First-principles data

the reaction TiCl4* + SiH3* → TiCl3* + SiH3Cl* on Si/Ti-terminated Ti5Si3(0001) / RPBE//rev-vdW-DF2 (remark: the program warned about an electronic state; a much lower path may exist; only an estimate, as no saddle converged; further bonds break past the saddle) / energy barrier measured from the isolated adsorbed reactants: 2.97 eV
the reaction CHCCCHCCHO* + O* → CHCCCHCCO* + OH* on Ir(100) / r2SCAN+rVV10//rev-vdW-DF2 (remark: the same calculation in rev-vdW-DF2 missed its lab check; close to its periodic image, so may depend on the cell's size) / energy barrier measured from the isolated adsorbed reactants: 1.85 eV
reaction H2* + I* → HI* + H* on Sc/Si-terminated ScSi(010) (axes c < a < b) / rev-vdW-DF2 (remark: this method missed its lab check) / energy barrier measured from the isolated adsorbed reactants: 1.91 eV
NH3_ads + I_ads → NH2_ads + HI_ads on the Al-terminated D023-ZrAl3(110) surface / optB88-vdW//rev-vdW-DF2 (remark: the same calculation in rev-vdW-DF2 missed its lab check) / energy barrier measured from the isolated adsorbed reactants: 1.89 eV
surface reaction AlCl3* + NiCl2* ⟶ AlCl4* + NiCl* on the Al-terminated NiAl(100) slab / optB88-vdW//rev-vdW-DF2 (remark: the same calculation in rev-vdW-DF2 missed its lab check; close to its periodic image, so may depend on the cell's size) / energy barrier measured from the isolated adsorbed reactants: 0.78 eV
reaction CH3CH* + O* → CH3C* + OH* on the Pt(111) surface / RPBE//rev-vdW-DF2 (remark: the path may rise further; only an estimate, as no saddle converged) / energy barrier measured from the isolated adsorbed reactants: 1.10 eV
reaction Rh(acac)(cod)* + O* → Rh(cyclo[CCH2CH2CHCHCH2CH2CH])(acac)* + OH* on Rh(100), acac: acetylacetonate, cod: 1,5-cyclooctadiene / optB88-vdW//rev-vdW-DF2 (remark: the same calculation in rev-vdW-DF2 missed its lab check) / energy barrier measured from the isolated adsorbed reactants: 0.51 eV
the reaction Al(CH3)3Cl* + RuCl(CO)3* → Ru(CH3)Cl(CO)3* + Al(CH3)2Cl* on Al/Ru-terminated RuAl(110) / rev-vdW-DF2 (remark: this method missed its lab check; the barrier may be far too high, as the path may not begin at the reactant's lowest pose; only an estimate, as no saddle converged) / energy barrier measured from the isolated adsorbed reactants: 1.13 eV